Calculated properties

Neutral V_Se (site 2 of 8) in TaSn2PtSe8 (space group Pm) (36 atoms/cell) was studied in r2SCAN (remark: doubtful: the average over energy may be far from the value at the Fermi level itself, and can even change the other way), where its average DOS within approximately ±0.4 eV of the Fermi level equals 0.231 states/eV per atom.